m-HfO$_2$, nearest-neighbor Sn$_{\mathrm{Hf}}$–N$_{\mathrm{O}}$ pair, q = +4, 3-coordinate O site, point group C1
functional: r²SCAN
mean distance from N to 2 O neighbours (for the defect's N): 1.364 Å
net spin moment: 1 μB

bixbyite In2O3 (Ia-3), interstitial N, charge +3, C2 symmetry
functional: PBEsol at r2SCAN's lattice
mean distance from N to 2 O neighbours (for the defect's N): 1.272 Å

B1 MgO, nearest-neighbor Na$_{\mathrm{Mg}}$–N$_{\mathrm{O}}$ pair, q = +3, point group C1
functional: PBEsol at r2SCAN's lattice
mean distance from N to 2 O neighbours (for the defect's N): 1.397 Å

monoclinic ZrO2 (P21/c), Ga on Zr's site next to N on O's site, charge +2, at a 3-fold site of O, C1 symmetry
functional: RPBE at r2SCAN's lattice
mean distance from N to 2 O neighbours (for the defect's N): 1.442 Å

monoclinic ordered Hf$_{0.5}$Zr$_{0.5}$O$_2$ (Pc), nearest-neighbor N$_{\mathrm{O}}$–Ga$_{\mathrm{Hf}}$ pair, orthorhombic (polar), (001) planes occupied alternately by Hf and Zr, defect charge +2, O site with CN = 4, C1 local symmetry
functional: PBEsol at r2SCAN's lattice
mean distance from N to 2 O neighbours (for the defect's N): 1.442 Å

cubic Y$_2$O$_3$, nearest-neighbor N$_{\mathrm{O}}$–Ge$_{\mathrm{Y}}$ pair, q = +4, point group C1
functional: HSE06 at r2SCAN's lattice
mean distance from N to 2 O neighbours (for the defect's N): 1.441 Å

monoclinic InGaZnO$_4$ (P2/m), nearest-neighbor Zn$_{\mathrm{Ga}}$–N$_{\mathrm{O}}$ pair, Ga/Zn row ordering, q = +3, point group C1
functional: r²SCAN
mean distance from N to 2 O neighbours (for the defect's N): 1.362 Å
net spin moment: 1 μB